Formula  Symmetry  Case  Method  Density of states within about 0.4 eV of the Fermi energy [states/eV per atom]
IrIn6  P4/mmm  Ni substituting for Ir, 1 in 4  HSE12s  0.414
tetragonal Ir8In  I4/mmm  -  DFT (PBEsol)  1.134